Computed values

CaMgZnSi$_{2}$ (I$\bar{4}$m2), constrained to the CaAgZnSi$_{2}$ lattice by WC → average DOS within approximately ±0.2 eV of the Fermi level 0.306 states/eV per atom
CaAuZn$_{2}$Ge (I4mm) by DFT (PBEsol) → average DOS within approximately ±0.2 eV of the Fermi level 0.333 states/eV per atom
SrCoMgGa$_{2}$ (P4/mmm) by DFT (LDA) → average DOS within approximately ±0.2 eV of the Fermi level 0.712 states/eV per atom
MnFe$_{3}$Ga$_{4}$ (P4/mmm) by vdW-DF-cx+SOC → average DOS within approximately ±0.2 eV of the Fermi level 0.985 states/eV per atom, largest local magnetic moment (spin contribution) 2.193 μ_B, max. abs. orbital moment on a single atom 0.040 μ_B
NbGaF$_{3}$ (Pm$\bar{3}$m) by LDA (VWN) → average DOS within approximately ±0.2 eV of the Fermi level 1.213 states/eV per atom
ordered Ga$_{0.5}$Al$_{0.5}$Ni (Fm$\bar{3}$m) by DFT (LDA) → average DOS within approximately ±0.2 eV of the Fermi level 0.406 states/eV per atom, mean carrier speed at the Fermi energy 7.409 10⁵ m/s, VRH shear modulus G 64.78 GPa, isotropic Young's modulus in the Voigt–Reuss–Hill (VRH) scheme 173.6 GPa, C$_{11}$ 213.5 GPa, C$_{12}$ 163.7 GPa
HfV$_{2}$C$_{2}$ (R$\bar{3}$m), uniaxially strained by -1.5% along [11$\bar{2}$0] by MVS → average DOS within approximately ±0.2 eV of the Fermi level 0.363 states/eV per atom
Fe$_{5}$Ni$_{2}$ (C2/m) by DFT (r2SCAN) → average DOS within approximately ±0.2 eV of the Fermi level 0.677 states/eV per atom, spin polarization near E$_{F}$ -62.30 %, largest local magnetic moment (spin contribution) 2.881 μ_B
Pb3Te4 (R-3m) by r2SCAN+rVV10 → average DOS within approximately ±0.2 eV of the Fermi level 0.639 states/eV per atom
Rh2Pd3 (R-3m) by SG4 → average DOS within approximately ±0.2 eV of the Fermi level 1.715 states/eV per atom
NiPd$_{5}$In$_{4}$ (C2/m), constrained to the NiAu$_{5}$In$_{4}$ lattice by DFT (PBEsol) (remark: doubtful) → average DOS within approximately ±0.2 eV of the Fermi level 0.455 states/eV per atom
Ca$_{2}$YPt$_{2}$PdGa$_{3}$ (Amm2), at 3 GPa by rVV10 → average DOS within approximately ±0.2 eV of the Fermi level 0.552 states/eV per atom
RuZr$_{2}$N (Immm) by DFT (PBEsol) → average DOS within approximately ±0.2 eV of the Fermi level 0.945 states/eV per atom, mean carrier speed at the Fermi energy 2.630 10⁵ m/s
InB3N2Sb2 (Pmm2) by r2SCAN+rVV10 → average DOS within approximately ±0.2 eV of the Fermi level 0.085 states/eV per atom
Ni$_{2}$Co$_{2}$PtAl$_{5}$ (C2/m) by DFT (r2SCAN) (remark: doubtful: a missing or small moment may come from starting with too little spin, or none) → average DOS within approximately ±0.2 eV of the Fermi level 0.558 states/eV per atom
Ta$_{3}$Pd (Pm$\bar{3}$n) by DFT (PBEsol) → average DOS within approximately ±0.2 eV of the Fermi level 1.054 states/eV per atom, VRH shear modulus G 94.93 GPa, isotropic Young's modulus in the Voigt–Reuss–Hill (VRH) scheme 249.4 GPa, C$_{11}$ 432.7 GPa, C$_{12}$ 118.8 GPa, C$_{44}$ 66.98 GPa
La$_{4}$InSbSe$_{2}$ (P2/m) by AM05 → average DOS within approximately ±0.2 eV of the Fermi level 0.514 states/eV per atom
MoNi$_{4}$ (I4/m), +1.5% strain along the [110] axis, no transverse cell relaxation by DFT (r2SCAN) → average DOS within approximately ±0.2 eV of the Fermi level 0.986 states/eV per atom, strain energy per atom 2.627 meV atom⁻¹, stress along the uniaxial loading direction (positive for tension) 5.307 GPa
Al$_{5}$N$_{2}$P$_{2}$Sb (R3m) by hybrid DFT (HSE06) (remark: doubtful) → average DOS within approximately ±0.2 eV of the Fermi level 0.121 states/eV per atom
C11b Cr$_{2}$Al, at 6 GPa by optB88-vdW → average DOS within approximately ±0.2 eV of the Fermi level 0.841 states/eV per atom, mean carrier speed at the Fermi energy 2.792 10⁵ m/s
Sn$_{2}$Se$_{3}$ (R$\bar{3}$m), constrained to the Sn$_{2}$Te$_{3}$ lattice by MS-B86bl (remark: doubtful) → average DOS within approximately ±0.2 eV of the Fermi level 0.207 states/eV per atom
Pd$_{2}$Ni$_{3}$GeSi$_{3}$ (Amm2), +1.2% [010]/[100] shear strain by DFT (PBEsol) (remark: doubtful) → average DOS within approximately ±0.2 eV of the Fermi level 0.331 states/eV per atom
MnAl (Pm$\bar{3}$m), uniaxially strained by +1.5% along [111] by hybrid DFT (HSE06) → average DOS within approximately ±0.2 eV of the Fermi level 0.316 states/eV per atom, spin polarization near E$_{F}$ -34.82 %, largest local magnetic moment (spin contribution) 3.466 μ_B; vs experiment: unstrained MnAl (τ, P4/mmm): ordered moment 1.94 μB (for Mn)
CdSe (P6$_{3}$/mmc) by WC → average DOS within approximately ±0.2 eV of the Fermi level 0.060 states/eV per atom
2H-VS$_{2}$, +1.2% [1$\bar{1}$00]/[0001] shear strain by r2SCAN+rVV10 → average DOS within approximately ±0.2 eV of the Fermi level 0.177 states/eV per atom, spin polarization near E$_{F}$ -47.93 %, largest local magnetic moment (spin contribution) 0.984 μ_B
Zr$_{6}$CrSb$_{2}$ (P$\bar{6}$2m), uniaxially strained by -1.5% along [1$\bar{1}$00] by DFT (r2SCAN) → average DOS within approximately ±0.2 eV of the Fermi level 0.823 states/eV per atom, strain energy per atom 1.178 meV atom⁻¹, stress along the uniaxial loading direction (positive for tension) -1.342 GPa
HfTiRhAg$_{3}$ (P4mm) by BLYP → average DOS within approximately ±0.2 eV of the Fermi level 0.863 states/eV per atom, largest local magnetic moment (spin contribution) 0.000 μ_B
Cu$_{2}$GaTiS$_{4}$ (I$\bar{4}$), constrained to the Cu$_{2}$GaAlS$_{4}$ lattice by DFT (r2SCAN) → average DOS within approximately ±0.2 eV of the Fermi level 0.144 states/eV per atom, spin polarization near E$_{F}$ 100 %, largest local magnetic moment (spin contribution) 0.833 μ_B
PbGe$_{9}$ (I$\bar{4}$m2), -0.5% biaxial strain parallel to (100) by DFT (PBEsol) → average DOS within approximately ±0.2 eV of the Fermi level 0.084 states/eV per atom, strain energy per atom 0.472 meV atom⁻¹, average of the two in-plane principal stresses (tension taken as positive) -0.518 GPa
La$_{4}$RuAu$_{3}$ (Pmm2) by hybrid DFT (HSE06) → average DOS within approximately ±0.2 eV of the Fermi level 0.582 states/eV per atom
Li$_{3}$SbS$_{4}$ (I4/mmm), at 1.5 GPa by EV93 (remark: doubtful: the average over energy may be far from the value at the Fermi level itself, and can even change the other way) → average DOS within approximately ±0.2 eV of the Fermi level 0.475 states/eV per atom
Ta$_{3}$Ru$_{3}$Pd$_{2}$ (Pmmm), -1.5% biaxial strain parallel to (100) by WC → average DOS within approximately ±0.2 eV of the Fermi level 0.738 states/eV per atom